First-principles data

We ran r²SCAN+rVV10 with PBEsol's Born charges and ε∞ on rock-salt ZnO with 4 Be for Zn in 16 formula units (one quasi-random cell, stress-free, space group P1, pseudocubic axes a ≤ b ≤ c, single domain at 0 K and fixed strain) (remark: this method missed its lab check; the rock-salt cell is probably only metastable; the rock-salt cell is far from its ideal form; functionals give different forms of the rock-salt cell) and found that its minimum eigenvalue of the total (electronic + ionic) dielectric tensor is 15.3, its intermediate principal static relative permittivity is 22.5 and its largest eigenvalue of the static dielectric tensor is 35.7.